formula & space group & method & remark & energy relative to the composition-weighted average of ScIr and ScAg in their Pm-3m forms [meV atom⁻¹] \\
\hline
Sc3Ag2Ir & P-3m1 & WC & doubtful: it includes the strain energy of another functional's geometry & -7.706 \\